First-principles data

1. ZnAuAg3 (space group Cm), Cm order with 56% unlike pairs: DFT-HSE06 density of states within about 0.4 eV of the Fermi level 0.230 states/eV per atom
2. CeIn2 (space group Cmmm): PBEsol+D3(BJ) density of states within about 0.4 eV of the Fermi level 3.169 states/eV per atom, largest spin moment on one atom 0.676 μB
3. BaBi₄Cd₄S₂Sr₃ (space group Amm2, No. 38), at 1.5 GPa: AM05 (remark: doubtful) density of states within about 0.4 eV of the Fermi level 0.335 states/eV per atom
4. HfSi₈Zr₃ (space group Cm, No. 8), Cm order: HSE12 density of states within about 0.4 eV of the Fermi level 0.208 states/eV per atom
5. Al₃BaCu₆Eu₂ (space group C2/m, No. 12), +1.2% biaxial strain in the (010) plane: DFT-PBEsol density of states within about 0.4 eV of the Fermi level 1.462 states/eV per atom, spin polarisation near the Fermi level 65.28 %, largest spin moment on one atom 6.766 μB, energy relative to the unstrained cell 2.235 meV/atom, mean in-plane stress, positive in tension 1.402 GPa
6. As₅GaIn₅N (space group Cm, No. 8), at 2 GPa: DFT-PBEsol density of states within about 0.4 eV of the Fermi level 0.125 states/eV per atom
7. Hf₂Sn₃Te₁₀ (space group P3̄m1, No. 164), +2% biaxial strain in the (0001) plane: r2SCAN+D3(BJ) density of states within about 0.4 eV of the Fermi level 0.286 states/eV per atom, energy relative to the unstrained cell 6.026 meV/atom, mean in-plane stress, positive in tension 1.484 GPa
8. Pt₁₀TaTi (space group Pmmm, No. 47), on the lattice of TaTiIr10: DFT-r2SCAN density of states within about 0.4 eV of the Fermi level 0.682 states/eV per atom
9. BiCa₂I (space group P4/mmm, No. 123), P2/m order with 67% unlike pairs: DFT-r2SCAN density of states within about 0.4 eV of the Fermi level 0.083 states/eV per atom, energy relative to the R-3m order 62.13 meV/atom
10. Ag3Rh3Ni6Al4 (space group Cm): DFT-r2SCAN density of states within about 0.4 eV of the Fermi level 0.835 states/eV per atom, shear modulus (Hill average) 60.45 GPa, Young's modulus (Hill average) 162.7 GPa, Poisson's ratio (Hill average) 0.346, longitudinal speed of sound in a polycrystal 5.436 km/s, transverse speed of sound in a polycrystal 2.637 km/s
11. CoMn₂Pd₉ (space group P4/mmm, No. 123): BEEF-vdW density of states within about 0.4 eV of the Fermi level 1.036 states/eV per atom, spin polarisation near the Fermi level -30.83 %, largest spin moment on one atom 4.041 μB
12. Nb₃Se₈V (space group P6̄m2, No. 187): rVV10 density of states within about 0.4 eV of the Fermi level 0.681 states/eV per atom, spin polarisation near the Fermi level -6.14 %, shear modulus (Hill average) 24.37 GPa, Young's modulus (Hill average) 61.90 GPa, elastic constant C11 129.8 GPa, elastic constant C12 42.57 GPa
13. Ag₂AsBaSbSr (space group Imm2, No. 44): optPBE-vdW density of states within about 0.4 eV of the Fermi level 0.104 states/eV per atom
14. Ni₅Si (space group Cmmm, No. 65), no spin: LAK density of states within about 0.4 eV of the Fermi level 1.118 states/eV per atom
15. Ag₅O₄SbSe (space group P4/nmm, No. 129): TM density of states within about 0.4 eV of the Fermi level 0.115 states/eV per atom
16. FeMgSn (space group P4/nmm, No. 129), spins 90° spiral: BLYP density of states within about 0.4 eV of the Fermi level 0.841 states/eV per atom, largest spin moment on one atom 2.453 μB, energy relative to the parallel start 89.45 meV per Fe atom
17. NbSSe₇W₃ (space group P3m1, No. 156): DFT (LDA) density of states within about 0.4 eV of the Fermi level 0.236 states/eV per atom
18. Co₃FePd (space group P1, No. 1), P1 order: DFT-HSE06 density of states within about 0.4 eV of the Fermi level 0.317 states/eV per atom, spin polarisation near the Fermi level -36.66 %, largest spin moment on one atom 3.291 μB
19. AlCoIr₆ (space group P4/mmm, No. 123): DFT-PBEsol density of states within about 0.4 eV of the Fermi level 0.820 states/eV per atom
20. As₆C₆FePb₂ (space group P3̄1m, No. 162): r2SCAN+rVV10 density of states within about 0.4 eV of the Fermi level 0.454 states/eV per atom
21. AuCu₅ (space group Pmmn, No. 59): TM density of states within about 0.4 eV of the Fermi level 0.305 states/eV per atom
22. Fe₃PtZr₈ (space group C222, No. 21), +1.2% shear strain between [001] and [010]: DFT (LDA) density of states within about 0.4 eV of the Fermi level 1.107 states/eV per atom
23. C₃Cu₂S₃ (space group P1̄, No. 2), at 9 GPa: SOGGA density of states within about 0.4 eV of the Fermi level 0.273 states/eV per atom
24. copper germanium selenide (Cu₂GeSe₃) (space group Cm, No. 8), on the lattice of Cu2GeS3: DFT-PBEsol density of states within about 0.4 eV of the Fermi level 0.353 states/eV per atom
25. Ge₂Pt₇Si₂ (space group P3m1, No. 156): DFT-PBEsol density of states within about 0.4 eV of the Fermi level 0.355 states/eV per atom
26. Mn₂RuSn (space group F4̄3m, No. 216), spins up-down-up-down: DFT-PBEsol (remark: doubtful) density of states within about 0.4 eV of the Fermi level 1.090 states/eV per atom, energy relative to the parallel start -125.8 meV per Mn atom
27. Sn2BiPSe5 (space group Cmc21): DFT-PBEsol density of states within about 0.4 eV of the Fermi level 0.227 states/eV per atom
28. MoNbS₈W₂ (space group P3m1, No. 156): MS0 density of states within about 0.4 eV of the Fermi level 0.195 states/eV per atom
29. Fe₂MnNi₇Pd₂ (space group Pmm2, No. 25), -3% biaxial strain in the (001) plane: rMS-RPBEl density of states within about 0.4 eV of the Fermi level 0.620 states/eV per atom, spin polarisation near the Fermi level -45.89 %, largest spin moment on one atom 3.579 μB
30. TaNb2WCo8 (space group P3m1): DFT-HSE06 density of states within about 0.4 eV of the Fermi level 0.735 states/eV per atom
31. GeSi₈Sn₃ (space group Cm, No. 8), -1.5% uniaxial strain along [001]: DFT (LDA) density of states within about 0.4 eV of the Fermi level 0.087 states/eV per atom, energy relative to the unstrained cell 1.730 meV/atom, uniaxial stress, positive in tension -1.560 GPa
32. NbS₃Se₅W₃ (space group P3m1, No. 156), -2% biaxial strain in the (0001) plane: r2SCAN+D3(BJ) density of states within about 0.4 eV of the Fermi level 0.260 states/eV per atom, energy relative to the unstrained cell 13.41 meV/atom, mean in-plane stress, positive in tension -5.391 GPa